DFT results

Calculations on strontium dibromide (SrBr2) (space group Pnnm) with r2SCAN+rVV10 yield an incompressibility of 20 GPa.
With r2SCAN+U, we obtain for barium hexafluoronickelate(IV) (BaNiF6) (space group R-3m) an incompressibility of 59 GPa.
With r²SCAN, we obtain for BaH2SI2 (space group Pnma) an incompressibility of 14 GPa.
Calculations on Ba2ZnMoO6 (space group Fm-3m) with r²SCAN yield an incompressibility of 141 GPa.
Calculations on Hg3V2O8 (space group P-1) with r2SCAN+rVV10 yield an incompressibility of 68 GPa.
With r2SCAN+rVV10, we obtain for TlOH (space group P213) an incompressibility of 21 GPa.
With r²SCAN, we obtain for YZnAsO (space group R-3m) an incompressibility of 98 GPa.
With r²SCAN, we obtain for LiSbO3 (space group Pnna) an incompressibility of 116 GPa.
Calculations on KBa4Nb3S12 (space group P1) with r²SCAN yield an incompressibility of 22 GPa.
With r²SCAN, we obtain for Ca2CdP2 (space group Cmc2_1) an incompressibility of 53 GPa.
With r²SCAN, we obtain for LiGe (space group I4_1/a) an incompressibility of 45 GPa.
With r²SCAN, we obtain for LuAlB4 (space group Cmmm) an incompressibility of 188 GPa.
Calculations on GdCo4B4 (space group P4_2/nmc) with r²SCAN yield an incompressibility of 236 GPa.
Calculations on Nb3GeC (space group Cmcm) with r²SCAN yield an incompressibility of 220 GPa.
Calculations on AuPbBi (space group F-43m) with r²SCAN yield an incompressibility of 63 GPa.
With r²SCAN, we obtain for lithium silicofluoride (Li2SiF6) (space group P321) an incompressibility of 53 GPa.